triclinic CoF$_6$Rh (space group P$\bar{1}$)
functional: r2SCAN+U
cell volume per atom: 12.2 Å^3/atom

Co2ZrAl (space group Fm-3m), double counting: fixed, kelvin: 600
functional: PBEsol+DMFT at 600 K with a fixed double counting, paramagnetic
DMFT bandgap E$_g$ in the PM phase: 0.0 eV
DMFT quasiparticle mass enhancement m*/m$_b$: 1.8
DMFT-calculated electronic heat capacity coefficient per f.u.: 24.8 mJ/(mol K²)
largest PM-state long-lived site magnetic moment along one axis calculated with DMFT: 0.4 μB
maximum instantaneous local moment along a single axis (DMFT): 1.45 μB

trigonal C$_4$F$_4$Sc$_5$V (space group P3m1)
functional: r2SCAN+rVV10
ρ$_{calc}$: 3.98 g/cm3
cohesive energy: 6.41 eV atom⁻¹
electronic density of states at the Fermi level N(E$_F$): 0.122 per eV per atom

monoclinic Cl$_4$NiPd (space group P2$_1$/m)
functional: r2SCAN+U+rVV10
formation energy per atom: -0.80 eV atom⁻¹

trigonal Ag$_2$AuBiIn$_5$ (space group P3m1)
functional: r2SCAN
formation energy per atom: -0.10 eV atom⁻¹

CdS2O7 (space group P1)
functional: r2SCANh
calculated smallest direct band-gap energy E$_g$,dir: 6.27 eV
ρ$_{calc}$: 3.40 g/cm3
formation energy ΔE$_{cp}$ relative to the most competing phases: 23 meV/atom

orthorhombic B$_7$BeGd$_2$ (space group Pmc2$_1$)
functional: PBE
shear modulus μ: 117 GPa
elastic modulus (E): 278 GPa

cubic Br$_3$RbZn (space group Pm$\bar{3}$m)
functional: r2SCAN+rVV10
cell volume per atom: 28.3 Å^3/atom